rev-vdW-DF2 predicts that Al(C2H5)Cl on the Al/Ru-terminated (110) surface of RuAl has a d(Al–Cl) in the adsorbate of 2.26 Å.